First-principles data

Within rev-vdW-DF2, SiH2I2 adsorbed on bare Cu(111) (coverage 1.14 per nm², intact) (remark: partly dissociated, with a bond stretched by over 18%; at best metastable, as a reacted form is lower in r2SCAN+rVV10) is found to have a shortest bond from adsorbate Si to surface Cu of 2.39 Å.